DFT results

fluorine at a Σ3 (110) twist grain boundary in body-centered cubic molybdenum, interstitial solute, N/A = 4.75 nm⁻² by PBEsol + Landauer transport (remark: the same calculation in r2SCAN missed its lab check on pure metals' clean boundaries; may not be converged) => solute-induced increase in specific grain boundary resistance 0.493 fΩ m², specific resistance 1.23 fΩ m², average reflection probability R 59.6 %, Landauer–Büttiker conductance per unit area 0.4833 ×10¹⁵ S/m²
P segregated to the Σ7 (21-30)[0001] symmetric tilt GB in hexagonal close-packed Ru, replacing Ru, 3.28 solute atoms per nm² by r²SCAN + Landauer transport (remark: this method missed its lab check on pure metals' clean boundaries; the solute changed the boundary's structure; may not be converged) => solute-induced increase in specific grain boundary resistance 0.253 fΩ m², specific resistance 0.829 fΩ m², average reflection probability R 54.8 %, Landauer–Büttiker conductance per unit area 0.6614 ×10¹⁵ S/m²
F interstitial at the Σ9 (221)[1-10] symmetric tilt GB of RuAl (CsCl structure), solute coverage 1.25 atoms/nm² by PBEsol + Landauer transport (remark: the same calculation in r2SCAN missed its lab check on pure metals' clean boundaries; may not be converged) => solute-induced increase in specific grain boundary resistance 0.171 fΩ m², specific resistance 0.990 fΩ m², average reflection probability R 57.7 %, Landauer–Büttiker conductance per unit area 0.5827 ×10¹⁵ S/m²
NiAl (CsCl structure) Σ3 (111)[1-10] STGB containing P substituted for Ni, solute coverage 1.76 atoms/nm² by LAK + Landauer transport (remark: the same calculation in r2SCAN missed its lab check on pure metals' clean boundaries; may not be converged) => solute-induced increase in specific grain boundary resistance 0.329 fΩ m², specific resistance 1.05 fΩ m², average reflection probability R 53.0 %, Landauer–Büttiker conductance per unit area 0.5067 ×10¹⁵ S/m²
P impurity in the coherent twin boundary (Σ3 [1-10](111) symmetric tilt) of FCC Cu, replacing Cu, 6.02 solute atoms per nm² by LAK + Landauer transport (remark: the same calculation in r2SCAN missed its lab check on pure metals' clean boundaries; the solute hardly binds there; the solute's site lies off the boundary plane; may not be converged) => solute-induced increase in specific grain boundary resistance 0.32 fΩ m², specific resistance 0.346 fΩ m², average reflection probability R 27.8 %, Landauer–Büttiker conductance per unit area 0.8047 ×10¹⁵ S/m²
H at the symmetric Σ11 (113)[1-10] tilt GB in face-centered cubic Ir, interstitial solute, N/A = 2.72 nm⁻² by LAK + Landauer transport (remark: the same calculation in r2SCAN missed its lab check on pure metals' clean boundaries; may not be converged) => solute-induced increase in specific grain boundary resistance 0.005 fΩ m², specific resistance 0.304 fΩ m², average reflection probability R 37.9 %, Landauer–Büttiker conductance per unit area 1.247 ×10¹⁵ S/m²
oxygen at a Σ3 (112)[1-10] symmetrical tilt grain boundary in face-centered cubic rhodium, interstitial solute, N/A = 1.41 nm⁻² by PBEsol + Landauer transport (remark: the same calculation in r2SCAN missed its lab check on pure metals' clean boundaries; the functionals differ widely on the added resistance; may not be converged) => solute-induced increase in specific grain boundary resistance -0.014 fΩ m², specific resistance 0.372 fΩ m², average reflection probability R 46.1 %, Landauer–Büttiker conductance per unit area 1.239 ×10¹⁵ S/m²
interstitially N-doped (113) twin boundary of C54-TiSi2, 1.4 solute atoms per nm², with a the shortest axis and c the longest by LAK + Landauer transport (remark: the same calculation in r2SCAN missed its lab check on pure metals' clean boundaries; may not be converged) => solute-induced increase in specific grain boundary resistance 0.2 fΩ m², specific resistance 1.86 fΩ m², average reflection probability R 52.9 %, Landauer–Büttiker conductance per unit area 0.2845 ×10¹⁵ S/m²